Calculated properties

monoclinic NaIn2GaI4 in P2/m, no. 10
functional: r2SCAN
a: 8.221 Å
lattice parameter b: 4.735 Å
lattice parameter c: 8.395 Å

tetragonal VTl2F4 in I4/mmm, no. 139
functional: PBEsol+DMFT
theoretical band gap: 2.5 eV

TiCoSi4 in R-3m, (11-20) surface, 3.6 Å film
functional: LDA
E_vac − E_F: 4.7 eV

monoclinic MgHf4S8 in C2/m, no. 12, phosphorus substitutional on sulfur (P(S)) (site 2 of 3), 1 in 16
functional: r2SCAN
a: 12.49 Å
lattice parameter b: 7.235 Å
lattice parameter c: 8.731 Å
average nearest-neighbor distance at the 3-coordinate dopant site: 2.499 Å
change in average atomic volume: 0.649 %

hexagonal Ti4GaAlN2 in P-6m2, no. 187
functional: LDA
mean density of states in a window of roughly ±0.2 eV centred on E_F: 0.432 states/eV per atom

tetragonal Mg2Rh5GaB2 in P4/mbm, no. 127, aluminum substitutional on boron (Al(B)), 1 in 8
functional: HISS
mean density of states in a window of roughly ±0.4 eV centred on E_F: 0.207 states/eV per atom

K2NaAg3C6N6 in P-31m, neutral Ag vacancy, 36-atom cell
functional: HSE06
theoretical max. energy gap near E_F: 2.775 eV
theoretical electronic gap between occupied and empty levels: 0.689 eV
total magnetization of the cell: 1 μB
largest single-site spin moment (m_max): 0.216 μB

rhombohedral Ti2GaN in R3m, no. 160, (11-20)-oriented surface, 5.9 Å film
functional: HISS
E_vac − E_F: 3.3 eV

Au2Ag7InSn2 in P3m1, neutral In vacancy, 48-atom cell, from the pure elements
functional: HSE06
remark: doubtful: it includes the strain energy of another functional's geometry
formation energy: 0.1 eV

cubic TiRuFeAl in F-43m, no. 216
functional: MACE-MPA-0 (machine-learned potential)
VRH shear modulus G: 113.6 GPa
polycrystalline Young's modulus (Hill): 285.9 GPa
C11: 358.4 GPa
C12: 116.7 GPa
C44: 108.9 GPa
Voigt-Reuss-Hill Poisson ratio ν_VRH: 0.259

tetragonal CaMnRhP2 in I-4m2, no. 119, (100)-oriented surface, 5.9 Å film
functional: PBEsol+DMFT
largest lasting magnetic moment of any d shell in the paramagnetic regime: 2.811 μB
largest instantaneous d-electron local moment: 3.100 μB

CaLaCuTe3 in P21/m
functional: LDA
theoretical band gap: 0.3 eV

monoclinic La5Ir2 in C2/c, no. 15
functional: r2SCAN
min. internuclear distance: 2.795 Å

tetragonal ZrVSb in I4/mmm, no. 139
functional: r2SCAN-L
mean density of states in a window of roughly ±0.2 eV centred on E_F: 0.612 states/eV per atom

Al5P2Sb3 in Imm2
functional: sX-LDA
theoretical direct gap E_g,dir: 0.768 eV

MoCoNi2, (001) film, about 8 Å thick ({0001} on the underlying hexagonal axes), with Ir for the outermost Co
functional: HSE06
E_vac − E_F: 5.3 eV

rhombohedral Au9In3BiSb2 in R3, no. 146
functional: r2SCAN
remark: doubtful: the cell and its end members may not have kept one structure
Au3InBi–Au3InSb mixing energy (P3m1 endmembers as reference): -2.066 meV/atom

monoclinic Sc6As2PSb3 in C2/m, no. 12
functional: PBEsol
aggregate compressional wave velocity V_P: 5.268 km/s
polycrystalline transverse sound velocity: 2.963 km/s
elastic-constant Debye temperature T_D: 352.0 K

trigonal Sr3VSi2O8 in P-3m1, no. 164, neutral vacant silicon site (Va(Si)), 42-atom cell, from the pure elements
functional: r2SCAN
formation energy: 5.4 eV

Mg2Au3Cu in Cmmm
functional: r2SCAN
average volume per atom: 16 Å3/atom

monoclinic Be2Si2P3As in C2, no. 5, tellurium substitutional on arsenic (Te(As)), 1 in 6
functional: r2SCAN+D3(BJ)
energy of substitution: 1.6 eV

hexagonal VWRh6 in P-6m2, no. 187, neutral nitrogen at an interstitial site (N(i)), 24-atom cell
functional: PBEsol
mean density of states in a window of roughly ±0.4 eV centred on E_F: 0.743 states/eV per atom

SnGe9Si2 in P-4m2, Sb substituting for Sn, 1 in 4
functional: GFN1-xTB (tight binding)
theoretical electronic gap between occupied and empty levels: 0.000 eV

tetragonal Zn8S7Se in P-4m2, no. 115, cadmium substitutional on zinc (Cd(Zn)) (site 2 of 4), 12.5% Cd
functional: GW (G0W0@PBE)
theoretical max. energy gap near E_F: 2.701 eV
theoretical electronic gap between occupied and empty levels: 2.701 eV

Al3AsSb2 in I-4m2, (100) surface, 8.5 Å film
functional: PBEsol
EA: 4.3 eV

tetragonal Fe2PtPd in P4/mmm, no. 123, (110)-oriented surface, 9.5 Å film
functional: HSE06
remark: doubtful: the run may have ended in a false, metastable or unconverged electronic or spin state
net magnetization: 1.8 μ_B/atom

orthorhombic La2NiGaSi2 in Imm2, no. 44, (010)-oriented surface, 6.3 Å film
functional: PBEsol
⟨d_NN⟩: 2.536 Å
geometric slab thickness excluding atomic radii: 4.294 Å
min. internuclear distance: 2.239 Å

tetragonal PdTl2 in I4/mcm, no. 140, (101)-oriented surface, 8.7 Å film
functional: SG4
E_vac − E_F: 3.8 eV

tetragonal IrGaO4 in I41md, no. 109, neutral oxygen self-interstitial (O(i)), 24-atom cell, from the pure elements
functional: r2SCAN
formation energy: 3.4 eV

hexagonal Ru3Ir in P63/mmc, no. 194, (0001)-oriented surface, 8.6 Å film
functional: r2SCAN+rVV10
E_vac − E_F: 5.3 eV

orthorhombic Ca2SiTe2Se2 in Cmmm, no. 65
functional: PET-OMat-S (machine-learned potential)
K_0: 30 GPa

ZnAl2GeN4 in I-42m, Si substituting for Ge, 1 in 5
functional: HSE06
theoretical max. energy gap near E_F: 4.433 eV
theoretical electronic gap between occupied and empty levels: 4.433 eV